We ran r2SCAN on MgY3Sn2 (space group P4/mmm) and found that its enthalpy of formation is -0.53 eV/atom.
We ran HSE06 on Cs2LiBiI6 (space group Fm-3m) and found that its enthalpy of formation is -1.23 eV/atom.
We ran HSE06 on MgScAg2 (space group P4/mmm) and found that its enthalpy of formation is -0.26 eV/atom.
We ran r2SCAN on indium(I) selenide (space group Pnnm) (remark: doubtful: it includes the strain energy of another functional's geometry) and found that its enthalpy of formation is -0.32 eV/atom.
We ran PBEsol on Zr2CoIn8 (space group P4/mmm) and found that its enthalpy of formation is -0.21 eV/atom.
When Pb4SrTe5 (space group R-3m) is calculated with PET-MAD-S 1.6 (machine-learned potential), the enthalpy of formation is -0.82 eV/atom.
When Ga2AlN3 (space group C2221) is calculated with PET-OMAD-S (machine-learned potential), the enthalpy of formation is -0.90 eV/atom.
We ran HSE06 on Zn2HfSiO6 (space group R3) (remark: doubtful: it includes the strain energy of another functional's geometry) and found that its enthalpy of formation is -2.47 eV/atom.